First-principles data

Within r2SCAN+rVV10, a (0001) slab of Tl$_2$O (R$\bar{3}$m, no. 166) is found to have a semilocal electron affinity of 4.11 eV and a semilocal ionisation energy of 4.80 eV.
The (110) surface of TiSi2O6 (C2/c) was studied in r2SCAN+rVV10, where its semilocal electron affinity equals 4.04 eV and its semilocal ionisation energy equals 7.92 eV.
Within r2SCAN+rVV10, a (001) slab of CdAl$_2$PoTe$_3$ (P1, no. 1) is found to have a semilocal electron affinity of 4.10 eV and a semilocal ionisation energy of 6.07 eV.
The (110) surface of LiTl2InCl6 (Fm-3m) was studied in r2SCAN+rVV10, where its semilocal electron affinity equals 4.15 eV and its semilocal ionisation energy equals 7.79 eV.
A (010) slab of CsInSiO$_4$ (Imm2, no. 44) was studied in r2SCAN+rVV10, where its semilocal electron affinity equals 3.86 eV and its semilocal ionisation energy equals 7.11 eV.
A (116) slab of In$_2$GaAs$_3$ (I$\bar{4}$m2, no. 119) was studied in r2SCAN+rVV10, where its semilocal electron affinity equals 4.60 eV and its semilocal ionisation energy equals 5.01 eV.
Within r2SCAN+rVV10, the (001) surface of ScSBr (Pmmn) is found to have a semilocal electron affinity of 4.60 eV and a semilocal ionisation energy of 7.01 eV.
A (001) slab of Na$_2$SnTeO$_6$ (P2$_1$/c, no. 14) was studied in r2SCAN+rVV10, where its semilocal electron affinity equals 4.07 eV and its semilocal ionisation energy equals 6.23 eV.
A (100) slab of cotunnite (PbCl$_2$) was studied in r2SCAN+rVV10, where its semilocal electron affinity equals 3.06 eV and its semilocal ionisation energy equals 6.47 eV.
Within r2SCAN+rVV10, a (001) slab of LiIn(IO$_3$)$_4$ (P$\bar{1}$, no. 2) is found to have a semilocal electron affinity of 3.24 eV and a semilocal ionisation energy of 7.13 eV.
The (100) surface of CdSc2Se4 (Fd-3m) was studied in r2SCAN+rVV10, where its semilocal electron affinity equals 4.98 eV and its semilocal ionisation energy equals 5.80 eV.
Within r2SCAN+rVV10, a (0001) slab of Ca$_2$Ga$_2$Se$_2$S$_3$ (P$\bar{3}$m1, no. 164) is found to have a semilocal electron affinity of 4.62 eV and a semilocal ionisation energy of 5.90 eV.
A (0001) slab of YAuS$_2$ (P6$_3$/mmc, no. 194) was studied in r2SCAN+rVV10, where its semilocal electron affinity equals 3.91 eV and its semilocal ionisation energy equals 5.78 eV.
The (001) surface of LiReO2F4 (P-421m) was studied in r2SCAN+rVV10, where its semilocal electron affinity equals 5.51 eV and its semilocal ionisation energy equals 9.43 eV.
A (001) slab of AgBiO$_2$ (P2$_1$/m, no. 11) was studied in r2SCAN+rVV10, where its semilocal electron affinity equals 3.60 eV and its semilocal ionisation energy equals 5.06 eV.
Within r2SCAN+rVV10, a (011) slab of Li$_8$HgCd$_3$Cl$_{16}$ (P2/m, no. 10) is found to have a semilocal electron affinity of 3.71 eV and a semilocal ionisation energy of 7.00 eV.
A (0001) slab of MgGeTeO$_6$ (P$\bar{3}$1c, no. 163) was studied in r2SCAN+rVV10, where its semilocal electron affinity equals 3.61 eV and its semilocal ionisation energy equals 7.16 eV.
A (001) slab of LaOI (P4/nmm, no. 129) was studied in r2SCAN+rVV10, where its semilocal electron affinity equals 2.97 eV and its semilocal ionisation energy equals 6.58 eV.
Within r2SCAN+rVV10, a (001) slab of α-ZrNBr is found to have a semilocal electron affinity of 4.48 eV and a semilocal ionisation energy of 6.69 eV.
Within r2SCAN+rVV10, a (0001) slab of AgScP$_2$S$_6$ (P$\bar{3}$1c, no. 163) is found to have a semilocal electron affinity of 4.13 eV and a semilocal ionisation energy of 6.27 eV.
A (100) slab of TlNbOBr$_4$ (C2, no. 5) was studied in r2SCAN+rVV10, where its semilocal electron affinity equals 5.50 eV and its semilocal ionisation energy equals 6.80 eV.
A (001) slab of Zn$_2$P$_2$SeS$_5$ (P$\bar{1}$, no. 2) was studied in r2SCAN+rVV10, where its semilocal electron affinity equals 3.66 eV and its semilocal ionisation energy equals 6.09 eV.
A (100) slab of Sc$_2$O$_2$IBr (C2/m, no. 12) was studied in r2SCAN+rVV10, where its semilocal electron affinity equals 3.71 eV and its semilocal ionisation energy equals 6.66 eV.
Within r2SCAN+rVV10, the (0001) surface of 2H-SnS2 (P-3m1) is found to have a semilocal electron affinity of 5.22 eV and a semilocal ionisation energy of 6.81 eV. Experimentally, SnS2 (P-3m1) has an electron affinity of 4.2 eV and an ionisation energy of 6.44 eV (single crystal, 300 K, slight surface contamination, possible band bending, XPS).
A (10$\bar{2}$) slab of PbGe$_3$Se$_4$ (Pm, no. 6) was studied in r2SCAN+rVV10, where its semilocal electron affinity equals 4.25 eV and its semilocal ionisation energy equals 5.14 eV.
A (100) slab of TlLaI$_4$ (C2/m, no. 12) was studied in r2SCAN+rVV10, where its semilocal electron affinity equals 3.93 eV and its semilocal ionisation energy equals 6.23 eV.
A (100) slab of KHg$_2$(SO$_3$)Cl$_3$ (Cmc2$_1$, no. 36) was studied in r2SCAN+rVV10, where its semilocal electron affinity equals 3.96 eV and its semilocal ionisation energy equals 7.17 eV.
Within r2SCAN+rVV10, a (100) slab of IrSeI (F$\bar{4}$3m, no. 216) is found to have a semilocal electron affinity of 4.21 eV and a semilocal ionisation energy of 5.52 eV.
Within r2SCAN+rVV10, the (100) surface of ScOI (C2/m) is found to have a semilocal electron affinity of 3.73 eV and a semilocal ionisation energy of 6.04 eV.
A (001) slab of Cu$_4$TiS$_4$ (I$\bar{4}$2m, no. 121) was studied in r2SCAN+rVV10, where its semilocal electron affinity equals 4.63 eV and its semilocal ionisation energy equals 6.22 eV.
Within DFT-r2SCAN, a (010) slab of M'-type LuTaO$_4$ is found to have a semilocal electron affinity of 3.44 eV and a semilocal ionisation energy of 8.07 eV.
Within r2SCAN+rVV10, a (100) slab of Sb$_2$Te$_5$O$_{16}$F$_8$ (P2$_1$/c, no. 14) is found to have a semilocal electron affinity of 7.45 eV and a semilocal ionisation energy of 9.77 eV.